Simulation summary

r²SCAN predicts that K2Lu(CO3)(PO4) [P2_1/m, monoclinic] has a K-site V_zz of -1.34 ×10²¹ V/m², an EFG asymmetry parameter η at the K site of 0.71, a K NQCC (absolute value) of 1.96 MHz, a highest K NQR frequency of 1.06 MHz, a Lu-site V_zz of 6.39 ×10²¹ V/m² and an EFG asymmetry parameter η at the Lu site of 0.57. r²SCAN gives ZrPt5Sb [P4/mmm, tetragonal] a Zr-site V_zz of -2.03 ×10²¹ V/m², an EFG asymmetry parameter η at the Zr site of 0.00, a Zr NQCC (absolute value) of 8.62 MHz, a highest Zr NQR frequency of 2.59 MHz, a Sb-site V_zz of -1.25 ×10²¹ V/m² and an EFG asymmetry parameter η at the Sb site of 0.00. r²SCAN+rVV10 predicts that NaMgInCl6 [P-31c, trigonal] has a Cl-site V_zz of 9.72 ×10²¹ V/m², an EFG asymmetry parameter η at the Cl site of 0.97, a Cl NQCC (absolute value) of 19.2 MHz and a highest Cl NQR frequency of 11.0 MHz. r²SCAN gives Hf2ZrSi [Cmcm, orthorhombic] a Hf-site V_zz of -4.70 ×10²¹ V/m², an EFG asymmetry parameter η at the Hf site of 0.77, a Hf NQCC (absolute value) of 383 MHz, a highest Hf NQR frequency of 76.9 MHz, a Zr-site V_zz of -7.82 ×10²¹ V/m² and an EFG asymmetry parameter η at the Zr site of 0.33.